First-principles data

Formula; Case; Method; Remark; Result
amorphous La0.7Ga0.3O1.5 on GaN; -; DFT (r2SCAN); a learned potential made the glass; "ρ (insulator) 5.766 g/cm³; ion-clamped dielectric constant of the insulator 3.942"
interstitial F at the NiGe(101)/Ge(111) interface; 0.9·10¹⁴ at./cm²; DFT (r2SCAN); "another sort of site lies lower; the Fermi level reaches a band edge; an idealized interface; this method failed its lab check"; Δφ_Bn, doped minus clean interface 0.08 eV
lead tungstate (001) (scheelite structure)–lead(001) interface; -; r²SCAN+rVV10 with HSE06 band edges; -; electron injection barrier 1.02 eV
MoTeS on MoSSe; -; r²SCAN+rVV10; -; "binding energy E_b 17.84 meV/Å²; separation between the two sheets 3.442 Å; interface dipole 0.106 eV"